Calculated properties

According to r2SCAN+rVV10//rev-vdW-DF2, the reaction 5 HfN(s) + Hf(N(CH3)2)3Cp(g) → 2 Hf3N4(s) + 21/4 C(s) + 23/4 CH4(g) (remark: this method missed its lab check, putting depositions too far uphill) has a reaction energy from total electronic energies of -7.93 eV, a Gibbs reaction energy at 200 °C, all gases at 1 bar each of -10.89 eV, a Gibbs reaction energy at 300 °C, all gases at 1 bar each of -11.41 eV and a Gibbs reaction energy at 400 °C, all gases at 1 bar each of -11.92 eV.